At the hybrid DFT (HSE06) level, the Zn-As pair (ZnGa–AsN) in hexagonal GaN (ground-state structure at each charge state q) (remark: not checked against measurements) shows an Ω_rel at q = 0 of 17.2 Å³, a strain derivative of the formation energy in charge state 0 under tensile biaxial strain in the (001) plane of -285 meV/%, a dE_f/dε for uniaxial stress ∥ [100] (ε > 0 in tension, q = 0, min. over orientations) of -137 meV/% and a highest slope of formation energy vs. tensile strain among defect orientations, uniaxial stress along [100], charge 0 of -76 meV/%.
According to r2SCAN on r2SCAN+rVV10 geometries, a Si atom (bonded to C and 3 Cl) of intact adsorbed Si(nPr)Cl3 on bare (110)-oriented tungsten surface (0.88 nm⁻² coverage) (remark: at best metastable, as a reacted form is lower) has a Si Bader charge (ground state) of 2.79 e, a Si Bader charge (core-hole state, incl. hole charge) of 1.79 e and a Bader electron gain ΔN of the adsorbate in response to core ionization (overestimates the transferred charge) of 0.78.
According to CCSD(T)//ωB97X-D3(BJ), the gas-phase dissociative ionization e⁻ + GaMe2(SiCl3) → GaMe(SiCl3)⁺ + CH3 + 2 e⁻ (remark: not checked against measurements) has a reaction threshold energy from thermochemistry at 0 K of 9.67 eV.
According to HSE06 on r2SCAN geometries, an In atom (bonded to 6 O; 3.68 Å from the defect) at an O vacancy (charge 0; the missing O was bonded to 1 In and 3 Zn; nearest metals Zn at 1.6 Å, In at 1.6 Å, Zn at 2.2 Å, Zn at 2.8 Å and In at 3.3 Å) in amorphous indium zinc oxide with an atomic In:Zn ratio of 1:2 (remark: such values missed their lab check, which had only other elements; a learned potential made the glass; it may ionize in a larger cell) has a ¹¹⁵In quadrupolar coupling constant C_Q of -106 MHz.